{"compound": "InF3", "space_group": "R-3c", "system": "-1.5% biaxial strain in the (0001) plane", "method": "PBEsol", "calculated band gap [eV]": 4.11, "experiment": "unstrained InF3 (R-3c): band gap 8.2 eV"}
{"compound": "Bi₂Te₃", "space_group": "C2/m", "method": "LDA", "calculated band gap [eV]": 0.00, "experiment": "Bi2Te3 (R-3m): band gap 0.14 eV (298 K, indirect)"}
{"compound": "SrRhIrGe2", "space_group": "I-4m2", "system": "+0.5% biaxial strain in the (110) plane", "method": "r2SCAN", "calculated band gap [eV]": 0.00}
{"compound": "Ca₆SbP₅", "space_group": "P31m", "method": "HSE06", "calculated band gap [eV]": 0.79}
{"compound": "ScHf₂NbO₈", "space_group": "I-4m2", "system": "on the lattice of AlHf2NbO8", "method": "RS-DDH", "calculated band gap [eV]": 4.95}
{"compound": "Ti₄W₅", "space_group": "I4/mmm", "system": "+3.6% uniaxial strain along [100], other dimensions held", "method": "HSE06", "calculated band gap [eV]": 0.00}
{"compound": "Ba4CaO5", "space_group": "I4/m", "method": "HSE06", "calculated band gap [eV]": 3.55}
{"compound": "La₄CuO₇", "space_group": "C2/m", "method": "vdW-DF3-opt2", "calculated band gap [eV]": 0.00}